Q: What does r2SCAN give for Hf diffusion along the Σ5 (310)[001] symmetric tilt grain boundary in fcc Cu (remark: this method missed its lab check)?
A: The segregation energy from its most stable site in bulk Cu (negative if bound) is -1.52 eV.